BaSrBe2Cl8 (R-3) by r²SCAN+rVV10 -> average Bader volume of Ba 27.5 Å³, average Bader volume of Sr 19.1 Å³, average Bader volume of Be 1.8 Å³, average Bader volume of Cl 30.0 Å³
CaBi3O6 (R-3) by r2SCAN meta-GGA -> average Bader volume of Ca 12.0 Å³, average Bader volume of Bi 18.6 Å³, average Bader volume of O 15.5 Å³
MgCo4Sn6 (I-42m, No. 121) by r2SCAN meta-GGA -> average Bader volume of Mg 7.2 Å³, average Bader volume of Co 14.9 Å³, average Bader volume of Sn 22.6 Å³
NaTlCa2Cl8 (P2/m, No. 10) by r²SCAN+rVV10 -> average Bader volume of Na 9.2 Å³, average Bader volume of Tl 17.8 Å³, average Bader volume of Ca 13.2 Å³, average Bader volume of Cl 33.0 Å³
Ba3Sc2WO9 (P-3m1, No. 164) by r2SCAN meta-GGA -> average Bader volume of Ba 21.8 Å³, average Bader volume of Sc 8.3 Å³, average Bader volume of W 8.5 Å³, average Bader volume of O 13.3 Å³
CaCu2Al5 (Immm, No. 71) by r2SCAN meta-GGA -> average Bader volume of Ca 14.3 Å³, average Bader volume of Cu 28.0 Å³, average Bader volume of Al 13.3 Å³
La4CoZn2 (P21/m) by r2SCAN meta-GGA -> average Bader volume of La 27.8 Å³, average Bader volume of Co 22.0 Å³, average Bader volume of Zn 29.4 Å³
TaPt (P4/mmm, No. 123) by r2SCAN meta-GGA -> average Bader volume of Ta 13.4 Å³, average Bader volume of Pt 18.8 Å³